{"formula": "low quartz (silica)", "xc": "M06-HF", "calculated Eg [eV]": 14.5, "measured": "band gap = 9.0 eV (quartz, approximate)"}
{"formula": "Mg6SeTe5", "sg": "R3", "xc": "DD-PBE0", "calculated Eg [eV]": 3.5}
{"formula": "rock-salt mercuric oxide", "sg": "Fm-3m", "xc": "rMS-RPBEl", "calculated Eg [eV]": 0.0, "measured": "HgO (Pnma): band gap = 2.19 eV (photoconductivity)"}
{"formula": "α-magnesium sesquicarbide", "case": "-1.2% equibiaxial strain in (001)", "xc": "HSE06", "calculated Eg [eV]": 2.6}
{"formula": "half-Heusler HfNiPb", "xc": "rSCAN", "calculated Eg [eV]": 0.3}
{"formula": "Sr3PbS4", "sg": "Pm-3m", "xc": "HSE06", "calculated Eg [eV]": 1.8}
{"formula": "LaLuO6Y2", "sg": "Pm", "case": "uniaxial [100] strain of -1%", "xc": "r2SCAN+rVV10+SOC", "calculated Eg [eV]": 4.3}
{"formula": "CdHgSSe", "sg": "P63mc", "xc": "HSE06", "calculated Eg [eV]": 0.7}